The Sn(C) defect in CMo₂ (space group Pbcn) was studied in DFT (r2SCAN), where its net Bader charge of tin equals -0.10 e, its μ(Sn) equals 0 μB, its Ω_rel equals 17.8 Å^3, its shortest Sn-Mo interatomic distance equals 2.48 Å and its shortest Sn-C interatomic distance equals 2.75 Å.